DFT results

compound	space group	case	method	isomer shift against Ir metal (Ir) [mm/s]
RbAgIrF₆	C2, monoclinic	Mössbauer signal from 193Ir nuclei	r²SCAN	-1.71